Calculated properties

formula & symmetry & system & theory & remark & ballistic conductance per unit width for a Fermi level shift of -0.2 eV [G₀/nm] & ballistic conductance per unit width for a Fermi level shift of -0.1 eV [G₀/nm] & ballistic conductance per unit width for a Fermi level shift of +0.1 eV [G₀/nm] & ballistic conductance per unit width for a Fermi level shift of +0.2 eV [G₀/nm] \\
\hline
RuAl & Pm-3m & free-standing 2.95 nm thick (110) film, 14 atomic layers, with 7.9 H atoms/nm² adsorbed in an ordered layer on the top face, 300 K, current along [1-10] & r²SCAN & not checked against measurements; a slightly lower magnetic state may exist & 37.5 & 35.1 & 30.1 & 26.8 \\
hexagonal molybdenum phosphide & P6̄m2 & free-standing 1.75 nm thick (0001) film, thickness 11 atomic layers, two Mo-terminated surfaces, plus an ordered top-side N adlayer, areal density 5.5 at./nm², T = 300 K, I ∥ [112̄0] & PBEsol on rescaled r²SCAN geometries & not checked against measurements & 10.5 & 10.7 & 10.4 & 9.93 \\